Computed values

RbNpSe<sub>2</sub> (space group R-3m) by HSE -> calculated band gap 1.4 eV
C<sub>5</sub>H<sub>6</sub>ClN<sub>3</sub>O (space group P2<sub>1</sub>/c) by r2SCAN+rVV10 -> calculated band gap 3.6 eV
CsClO<sub>2</sub> (space group Cmcm) by HSE -> calculated band gap 4.2 eV
YCoC<sub>2</sub> (space group Cmcm) by r²SCAN -> calculated band gap 0.0 eV
sodium hexahydroxogermanate (Na<sub>2</sub>Ge(OH)<sub>6</sub>) (space group R-3) by HSE -> calculated band gap 6.3 eV
Li(O<sub>2</sub>)<sub>4</sub> (space group P2/m) by HSE -> calculated band gap 0.2 eV
platinum (Pt) (space group R-3m) by HSE -> calculated band gap 0.0 eV [experiment: Pt (phase not stated): band gap 0 eV (a metal, no gap)]
Sr<sub>2</sub>CaBiN (space group P4/mmm) by HSE -> calculated band gap 0.6 eV
Zn<sub>2</sub>NiV<sub>3</sub>O<sub>8</sub> (space group C2) by HSE -> calculated band gap 1.8 eV
Sr2CrSbO6 (space group C2/m) by GW (G0W0 from r2SCAN) -> calculated band gap 3.4 eV
cesium hexabromoselenate (Cs<sub>2</sub>SeBr<sub>6</sub>) (space group Fm-3m) by HSE -> calculated band gap 2.5 eV
CsRbPd2O4 (space group Amm2) by HSE -> calculated band gap 0.3 eV
CsCeS2 (space group R-3m) by HSE -> calculated band gap 2.8 eV
Cs<sub>5</sub>AgO<sub>2</sub>Se (space group P4/mmm) by HSE -> calculated band gap 2.4 eV
Ba<sub>3</sub>Sc<sub>2</sub>UO<sub>9</sub> (space group P-3m1) by HSE -> calculated band gap 3.5 eV
Ta2W2O11 (space group R-3m) by GW (G0W0 from r2SCAN) -> calculated band gap 4.8 eV
BaYMn2O6 (space group C2/m) by HSE -> calculated band gap 0.0 eV
monoclinic BaTh(PO₄)₂ (space group C2, #5) by HSE -> calculated band gap 7.2 eV
Nb<sub>3</sub>SI<sub>3</sub>Cl<sub>4</sub> (space group P3m1) by HSE -> calculated band gap 1.6 eV
MnTa2O6 (space group Pbcn) by HSE -> calculated band gap 3.2 eV
MoSe<sub>6</sub>ICl<sub>6</sub> (space group P-1) by r2SCAN+U+rVV10 -> calculated band gap 0.3 eV
AgAuF<sub>5</sub> (space group C2/c) by r2SCAN+rVV10 -> calculated band gap 0.8 eV
Li<sub>2</sub>BaAs<sub>2</sub> (space group I4/mmm) by HSE -> calculated band gap 0.6 eV
Co2Ni4Zn (space group C2/m) by HSE -> calculated band gap 0.0 eV